Simulation summary

We ran r²SCAN+rVV10 on Th2O2Te (space group I4/mmm) and found that its net magnetic moment is 0.07 μB per atom.
We ran r²SCAN+rVV10 on InGaSbSe2 (space group R-3m, No. 166) and found that its net magnetic moment is 0.00 μB per atom.
When CsCd2 (space group P4/nmm, No. 129) is calculated with r²SCAN, the net magnetic moment is 0.00 μB per atom.
We ran r²SCAN+rVV10 on TiTcRuSb (space group P4mm, No. 99) and found that its net magnetic moment is 0.00 μB per atom.
When TiRh (space group Cmcm) is calculated with r²SCAN, the net magnetic moment is 0.00 μB per atom.
When K2AlSi (space group P4/nmm, No. 129) is calculated with r²SCAN, the net magnetic moment is 0.00 μB per atom.
We ran r²SCAN on LiSr2AlSi2 (space group Pmc21, No. 26) and found that its net magnetic moment is 0.00 μB per atom.
When PdAu3Hg2Tl (space group R-3m) is calculated with GGA-PBE, the net magnetic moment is 0.00 μB per atom.